At the HSE06-D3(BJ)//r²SCAN+rVV10 level, the reaction O-VOCl2* + H2O + H2O → O-VOCl(OH)* + HCl + H2O (co-reactant's ligand exchange; following O-H* + VOCl3 → O-VOCl2* + HCl; the grafted V is bonded to one O of the surface) on α-cristobalite SiO2(101) terminated by 4.9 non-geminal single silanol groups per nm² (lateral cell area of 1.63 nm²) (remark: not checked against measurements) shows an energy of co-adsorbing both molecules ahead of reaction (negative when bound) of -1.17 eV, an overall reaction energy, from separated reactants to separated products of 0.11 eV, an E_rxn with the gaseous product still adsorbed, relative to the separated reactants of -0.61 eV and a ΔE_des for release of both gas-phase products of 0.72 eV.